AM05 predicts that RuNiAl2 (P4/mmm) has a DOS within ~0.4 eV of EF of 0.280 states/eV per atom.

HSE06 gives the (100) facet of Zn2CdTe3 (Cmc21, no. 36) (d_slab = 19.7 Å) an average nearest-neighbour interatomic distance of 2.664 Å, a film thickness (nucleus to nucleus) of 18.27 Å and a smallest interatomic separation of 2.578 Å.

PBEsol gives the (001) facet of MnSc3C3 (Cmcm, no. 63) (d_slab = 7.0 Å) a WF of 3.69 eV.

r2SCAN+rVV10 predicts that Pb replacing Ni (Pb_{Ni}) in monoclinic nickel tungstate (1 in every 4 substituted) (remark: not the ground state) has a total magnetic moment per cell of 6 Bohr magnetons and a largest local magnetic moment (spin contribution) of 1.700 Bohr magnetons.